DFT results

Q: What does RPBE//r2SCAN+rVV10 give for the removal of one surface atom as GeHCl2(g) on initially bare Ge(100), with buckled dimers (p(2×2)), after adsorbing 6.3 HCl per nm² (1.28 nm² cell) (remark: not checked against measurements; a rebuilt layer, which a real surface needn't reach; an upper bound)?
A: The removal energy of the most easily removed site found, with surface species providing any ligands is 1.52 eV.

Q: What does rev-vdW-DF2//r2SCAN+rVV10 give for the removal of one surface atom as PtCl2(g) on initially bare Pt(111), after adsorbing 11.2 Cl per nm² (0.80 nm² cell) (remark: not checked against measurements; a rebuilt layer, which a real surface needn't reach; an upper bound)?
A: The removal energy of the most easily removed site found, with surface species providing any ligands is 2.23 eV.